Calculated properties

With HSE06 (partly with r2SCAN force constants) + T-matrix and Boltzmann transport, we obtain for a Cr interstitial defect (Crᵢ) in Ge (+1 charge state with 5 unpaired e⁻, excluding scattering by free carriers) (remark: the same calculation in r2SCAN missed its lab check on dopants that give free carriers; leaves out scattering by the defect's spin or reorientation) a critical defect density n_c for a 10% loss of lattice thermal conductivity (LTC) at room temperature of 1.7e+19 cm^-3 and a critical defect density n_c for a 50% loss of lattice thermal conductivity (LTC) at room temperature of 3.5e+20 cm^-3.
Calculations on substitutional Se on the O site (Se_O) in bixbyite In₂O₃ (charge state +4, Se relaxed off-center, resembling an interstitial–vacancy pair, free-carrier scattering neglected) with PBEsol (partly with r2SCAN force constants) + T-matrix and Boltzmann transport (remark: the same calculation in r2SCAN missed its lab check on dopants that give free carriers; the defect's scattering is probably a little low) yield a critical defect density n_c for a 10% loss of lattice thermal conductivity (LTC) at room temperature of 7.6e+18 cm^-3 and a critical defect density n_c for a 50% loss of lattice thermal conductivity (LTC) at room temperature of 1.4e+20 cm^-3.
Calculations on K on Zn's site in B4 ZnO (charge -1, no free-carrier scattering, averaged over directions) with HSE06 (partly with r2SCAN force constants) + T-matrix and Boltzmann transport (remark: the same calculation in r2SCAN missed its lab check on dopants that give free carriers; the defect's scattering is probably a little low) yield a critical defect density n_c for a 10% loss of lattice thermal conductivity (LTC) at room temperature of 1.3e+19 cm^-3 and a critical defect density n_c for a 50% loss of lattice thermal conductivity (LTC) at room temperature of 2.3e+20 cm^-3.
Calculations on Co on C's site in 3C-SiC (F-43m) (charge +2, 1 unpaired electron, Co relaxed off the site, like an interstitial beside a vacancy, no free-carrier scattering) with r2SCAN + T-matrix and Boltzmann transport (remark: this method missed its lab check on dopants that give free carriers; the defect's scattering is probably a little low; leaves out scattering by the defect's spin or reorientation; may not be converged in the phonon mesh; rough, as a distortion around the defect is nearly unstable) yield a critical defect density n_c for a 10% loss of lattice thermal conductivity (LTC) at room temperature of 1.6e+18 cm^-3 and a critical defect density n_c for a 50% loss of lattice thermal conductivity (LTC) at room temperature of 2.5e+19 cm^-3.
With HSE06 (partly with r2SCAN force constants) + T-matrix and Boltzmann transport, we obtain for an Al interstitial defect (Alᵢ) in InAs (charge state +3, free-carrier scattering neglected) (remark: the same calculation in r2SCAN missed its lab check on dopants that give free carriers; the defect's scattering is probably a little low) a critical defect density n_c for a 10% loss of lattice thermal conductivity (LTC) at room temperature of 6.7e+18 cm^-3 and a critical defect density n_c for a 50% loss of lattice thermal conductivity (LTC) at room temperature of 1.4e+20 cm^-3.
Calculations on substitutional Zr on the Al site (Zr_Al) in AlN (defects with charge -1 and 2 unpaired electrons, no phonon scattering by free carriers, mean over crystal directions) with r2SCAN + T-matrix and Boltzmann transport (remark: this method missed its lab check on dopants that give free carriers; the defect's scattering is probably a little low; leaves out scattering by the defect's spin or reorientation) yield a critical defect density n_c for a 10% loss of lattice thermal conductivity (LTC) at room temperature of 2e+18 cm^-3 and a critical defect density n_c for a 50% loss of lattice thermal conductivity (LTC) at room temperature of 3.7e+19 cm^-3.
Calculations on substitutional O on the Te site (O_Te) in ZnTe (charge state 0, optimized geometry with off-center O) with PBEsol (partly with r2SCAN force constants) + T-matrix and Boltzmann transport (remark: the same calculation in r2SCAN missed its lab check) yield a critical defect density n_c for a 10% loss of lattice thermal conductivity (LTC) at room temperature of 1.6e+18 cm^-3 and a critical defect density n_c for a 50% loss of lattice thermal conductivity (LTC) at room temperature of 3.6e+19 cm^-3.
Calculations on interstitial Al in MgO (Fm-3m) (charge +1, no free-carrier scattering) with r2SCAN + T-matrix and Boltzmann transport (remark: this method missed its lab check on dopants that give free carriers; the defect's scattering is probably a little low) yield a critical defect density n_c for a 10% loss of lattice thermal conductivity (LTC) at room temperature of 9.9e+18 cm^-3 and a critical defect density n_c for a 50% loss of lattice thermal conductivity (LTC) at room temperature of 1.4e+20 cm^-3.
With PBEsol (partly with r2SCAN force constants) + T-matrix and Boltzmann transport, we obtain for a Ni interstitial defect (Niᵢ) in m-ZrO₂ (direction-averaged, defect charge +2, carrier-phonon scattering not included) (remark: the same calculation in r2SCAN missed its lab check on dopants that give free carriers; the defect's scattering is probably a little low; the host's anharmonic force constants fit less well than usual) a critical defect density n_c for a 10% loss of lattice thermal conductivity (LTC) at room temperature of 7.8e+19 cm^-3.
With PBEsol (partly with r2SCAN force constants) + T-matrix and Boltzmann transport, we obtain for a Ti interstitial defect (Tiᵢ) in GaAs (+1 charge state with 3 unpaired e⁻, excluding scattering by free carriers) (remark: the same calculation in r2SCAN missed its lab check on dopants that give free carriers; the defect's scattering is probably a little low; leaves out scattering by the defect's spin or reorientation) a critical defect density n_c for a 10% loss of lattice thermal conductivity (LTC) at room temperature of 1.7e+19 cm^-3 and a critical defect density n_c for a 50% loss of lattice thermal conductivity (LTC) at room temperature of 2.9e+20 cm^-3.
With r2SCAN + T-matrix and Boltzmann transport, we obtain for C on O's site in rutile GeO2 (P42/mnm) (charge -1, 1 unpaired electron, no free-carrier scattering, averaged over directions) (remark: this method missed its lab check on dopants that give free carriers; the defect's scattering is probably a little low; leaves out scattering by the defect's spin or reorientation) a critical defect density n_c for a 10% loss of lattice thermal conductivity (LTC) at room temperature of 1.2e+20 cm^-3.
With r2SCAN + T-matrix and Boltzmann transport, we obtain for substitutional Ir on the Ga site (Ir_Ga) in monoclinic Ga₂O₃ (octahedral Ga site, neutral charge state, directionally averaged) (remark: this method missed its lab check) a critical defect density n_c for a 10% loss of lattice thermal conductivity (LTC) at room temperature of 9.3e+19 cm^-3.
Calculations on an Al interstitial defect (Alᵢ) in ZnInGaO₄ (#160) (ordered structure, charge state +3, phonon-carrier scattering neglected, directionally averaged) with HSE06 (partly with r2SCAN force constants) + T-matrix and Boltzmann transport (remark: the same calculation in r2SCAN missed its lab check on dopants that give free carriers; the defect's scattering is probably a little low; the real, disordered material conducts heat much less well) yield a critical defect density n_c for a 10% loss of lattice thermal conductivity (LTC) at room temperature of 1.1e+19 cm^-3 and a critical defect density n_c for a 50% loss of lattice thermal conductivity (LTC) at room temperature of 2e+20 cm^-3.
Calculations on an O interstitial defect (Oᵢ) in AlSb (electrically neutral) with PBEsol (partly with r2SCAN force constants) + T-matrix and Boltzmann transport (remark: the same calculation in r2SCAN missed its lab check; from a small supercell, whose images affect the defect strongly; rough, as an atom is too loosely held to be harmonic) yield a critical defect density n_c for a 10% loss of lattice thermal conductivity (LTC) at room temperature of 8.2e+18 cm^-3 and a critical defect density n_c for a 50% loss of lattice thermal conductivity (LTC) at room temperature of 1.3e+20 cm^-3.